Formula	Case	Theory	Remark	Initial-state O 1s binding-energy shift (relative to its element's mean in the defect-free film) [eV]	Initial-state O 1s binding-energy shift (relative to the same atom without the defect) [eV]
amorphous Ga-Zn mixed oxide with a molar Ga-to-Zn ratio of 2:1	O atom (bonded to 2 Ga and 1 Zn; 3.09 Å from the defect) at an O vacancy (charge +2; the missing O was bonded to 2 Ga and 2 Zn; nearest metals Ga at 2.1 Å, Zn at 2.2 Å, Ga at 2.4 Å, Ga at 3.5 Å and Zn at 3.5 Å)	r2SCAN	not checked against measurements; a learned potential made the glass; includes a lasting rearrangement of the glass; without the cell's charged background, about 0.2 eV higher per unit of positive charge; with the core hole its sign may differ	0.48	0.06
amorphous In-Ga-Zn oxide (In:Ga:Zn = 2:1:2)	O atom (bonded to 3 In; 3.01 Å from the defect) at interstitial H (charge -1; as H on metal; nearest metals Zn at 1.6 Å, Ga at 1.8 Å, In at 2.8 Å, In at 3.1 Å and In at 3.3 Å)	r2SCAN	not checked against measurements; a learned potential made the glass; usually not the lowest form at this charge; without the cell's charged background, about 0.2 eV higher per unit of positive charge; with the core hole its sign may differ	-0.49	0.00